DFT results

Crystal & Symmetry & Case & Theory & Result \\
\hline
AuInSbCl & Pmn2$_1$ & - & PBE+D3(BJ) & density of states N(E) averaged over approximately E$_F$ ± 0.2 eV 0.372 states/eV per atom \\
ZrNb$_2$CN$_2$ & P$\bar{3}$m1 & - & PBE & density of states N(E) averaged over approximately E$_F$ ± 0.2 eV 0.383 states/eV per atom; unscreened plasma energy averaged over polarisation directions 7.049 eV; ab-plane unscreened plasma frequency 7.198 eV; Drude plasma frequency for light polarized along c 6.741 eV; (ρλ)_avg over directions 7.771 10⁻¹⁶ Ω m²; ρ$_{0λ}$ within the basal plane 7.410 10⁻¹⁶ Ω m² \\
intermetallic TiNb$_3$Ru$_4$ & Cmmm & +1% uniaxial deformation along [100] & PBE & density of states N(E) averaged over approximately E$_F$ ± 0.2 eV 1.033 states/eV per atom; strain-induced change in total energy 0.895 meV atom⁻¹; uniaxial stress (+ tensile, − compressive) 2.026 GPa \\
intermetallic PbSn & I$\bar{4}$m2 & at a pressure of 1 GPa & LDA & density of states N(E) averaged over approximately E$_F$ ± 0.2 eV 0.569 states/eV per atom; average Fermi velocity 11.72 10⁵ m/s \\
ordered Ga$_{0.25}$Al$_{0.75}$As & P2/m & - & PBE & density of states N(E) averaged over approximately E$_F$ ± 0.2 eV 0.312 states/eV per atom \\
Pt$_3$PdGe$_2$Si$_2$ & Pm & - & PBE & density of states N(E) averaged over approximately E$_F$ ± 0.2 eV 0.266 states/eV per atom \\
AlBNSb & R3m & fixed AlBNAs cell & r2SCAN+D3(BJ) & density of states N(E) averaged over approximately E$_F$ ± 0.2 eV 0.120 states/eV per atom \\
ordered Hf$_{1.5}$Zr$_{0.5}$N & Amm2 & at a pressure of 10 GPa & r2SCAN & density of states N(E) averaged over approximately E$_F$ ± 0.2 eV 0.388 states/eV per atom \\
GaAlCO & P3m1 & +2.4% uniaxial deformation along [0001] & PBEsol & density of states N(E) averaged over approximately E$_F$ ± 0.2 eV 0.090 states/eV per atom; strain-induced change in total energy 1.428 meV atom⁻¹; uniaxial stress (+ tensile, − compressive) 1.647 GPa \\
ordered Zr$_{0.5}$Ti$_{0.5}$N & R$\bar{3}$m & -1.2% isotropic strain within the (0001) plane & r2SCAN & density of states N(E) averaged over approximately E$_F$ ± 0.2 eV 0.385 states/eV per atom \\
Pb$_4$C$_3$Ge & P$\bar{4}$m2 & -1% isotropic strain within the (001) plane & r2SCAN+D3(BJ) & density of states N(E) averaged over approximately E$_F$ ± 0.2 eV 0.157 states/eV per atom \\
intermetallic NaBi & P4/mmm & at a pressure of 0.5 GPa & PBE & density of states N(E) averaged over approximately E$_F$ ± 0.2 eV 0.352 states/eV per atom; average Fermi velocity 10.79 10⁵ m/s \\